First-principles data

formula, symmetry, method, bulk modulus B [GPa]
GaCa₅Ge₂, #140, r2SCAN, 38
Zn₂Cu₉Ge, #123, r2SCAN, 148
V₅CaO₇, #11, r2SCAN+U, 181
Pt₂TaTi, #65, r2SCAN, 237
SrCa6Mg5, Cmmm, r2SCAN, 23
Pt2Ag, P-3m1, r2SCAN, 207
RuMnTaGe, #216, r2SCAN, 258
CuPS, Pnma, r2SCAN, 89